Computed values

- theta-Al₂O₃ [No. 12], silicon on the aluminum site next to silicon on the aluminum site, charge -1, spin 1/2, on the Al site with 4 O at a mean 1.77 Å and the Al site with 6 O at a mean 1.93 Å, about Cs symmetry, nucleus: Al with 6 O at 1.82 to 2.05 Å, 4.78 Å from the atom with the most spin: PBEsol on HSE06 geometries (remark: this charge is never the stable one) ²⁷Al nuclear quadrupole coupling constant (NQCC) 4.92 MHz, ∫(ρ↑ − ρ↓) dV over the atom's Voronoi cell 0.009 electrons
- wurtzite AlN [P63mc], Ti on Al's site next to interstitial H, charge +1, spin 1/2, about Cs symmetry, nucleus: Al with 4 N at 1.86 to 1.98 Å and 1 H at 2.08 Å, 3.07 Å from the atom with the most spin: r2SCAN on HSE06 geometries (remark: this charge is never the stable one) ²⁷Al nuclear quadrupole coupling constant (NQCC) 12.2 MHz, ∫(ρ↑ − ρ↓) dV over the atom's Voronoi cell 0.004 electrons
- β-Ga2O3 [C2/m], Al on Ga's site next to Be on Ga's site, charge +1, spin 1, on the Ga site with 4 O at a mean 1.84 Å and the Ga site with 6 O at a mean 2.00 Å, about C1 symmetry, nucleus: Al with 6 O at 1.89 to 2.00 Å, part of the defect, 4.58 Å from the atom with the most spin: hybrid DFT (HSE06) ²⁷Al nuclear quadrupole coupling constant (NQCC) 2.35 MHz, EFG asymmetry (Vxx − Vyy)/Vzz 0.36, ∫(ρ↑ − ρ↓) dV over the atom's Voronoi cell 0.000 electrons
- diamond (C), aluminum at a substitutional site next to a single vacancy, charge -1, spin 1, about D3d symmetry, nucleus: Al with 6 C at 2.02 Å, part of the defect, 2.02 Å from the atom with the most spin: hybrid DFT (HSE06) ²⁷Al nuclear quadrupole coupling constant (NQCC) 0.34 MHz, ∫(ρ↑ − ρ↓) dV over the atom's Voronoi cell 0.039 electrons, s-orbital spin population in the atom's PAW sphere -0.018 electrons, PAW-sphere p spin population of the atom -0.034 electrons, d-projected spin magnetization within the atom's PAW sphere 0.091 electrons